{"formula": "orthorhombic-phase Hf0.5Zr0.5O2 layer contacted on both sides by tungsten (001)", "case": "O atom (bonded to 2 Zr at 2.11 to 2.25 Å and 2 Hf at 2.21 to 2.34 Å; 4.3 Å into the orthorhombic Hf0.5Zr0.5O2 from the electrode's outer plane that the polarization points away from) in a stack", "xc": "LAK ΔSCF on r²SCAN geometries", "remark": "atoms' shifts narrowly missed their lab check; one small model of the interface; the shift's zero is unsure by a few tenths of an eV", "core-level O 1s binding-energy shift (relative to the mean line 3 to 5.5 Å from the metal in the orthorhombic Hf0.5Zr0.5O2) [eV]": 0.04}